AlAu₂Lu₂ (Immm) by r2SCAN -> volume 21.2 Å³/atom